Simulation summary

NH3 on OCH3-functionalized α-cristobalite SiO2(101) (4.9 OCH3 per nm²), non-dissociative adsorption, θ = 0.61 nm⁻² by RPBE-D3//r²SCAN+rVV10 (remark: not checked against measurements; distant slab atoms move, so it may depend on the cell's size; at best metastable, as a reacted form is lower in r2SCAN+rVV10) → adsorption energy (negative if bound) -0.27 eV
H transfer from Ru(acac)2* to the Ru(10-11) surface to give Ru(CH3C(O)CHC(CH2)O)(acac)* + H*, acac: acetylacetonate by rev-vdW-DF2 (remark: this method puts whole depositions too far uphill) → reaction energy (each species adsorbed separately) -0.72 eV
one Ti atom on free-standing graphene with a divacancy by HSE06+rVV10 on r²SCAN+rVV10 geometries (remark: the same calculation in r2SCAN+rVV10 missed its lab check) → binding energy (at its deepest site, against the free atom, positive if bound) 7.09 eV, energy relative to the free atom (at the transition state for passing through) -5.92 eV, energy relative to an adatom on the pristine sheet (at its deepest site) -5.75 eV, energy relative to an adatom on the pristine sheet (at the transition state for passing through) -4.58 eV
H_O in the TiN(001)–m-HfO2(010)–TiN(001) capacitor stack with 7.5 surplus O per nm², 2.0 Å from the terminating plane of the electrode at interface 1, local bonding 1 Hf + 1 Ti, density per area 9.4×10¹³ cm⁻² by DFT-PBEsol (remark: one site in one model; the defect moves or rebonds away from this site; includes a wider rearrangement of the stack; its own relaxation would lower it; not checked against measurements) → formation energy at the electrode's Fermi level (against H2 molecules and O2 molecules) 1.32 eV